Simulation summary

initially bare Si(100), with buckled dimers (p(2×2)), then modified (added HF: 0.8 per nm²), recoil ejection of SiF from the surface, kick along the outward normal to the group SiF as a whole, which has 3 Si-Si bonds to the surface and whose Si lies 1.49 Å below the highest atom, 1.18 nm² cell at 0 K by r2SCAN (remark: on a coarse k-mesh that may miss the band edges) -> calculated slab Eg before the momentum kick 0.64 eV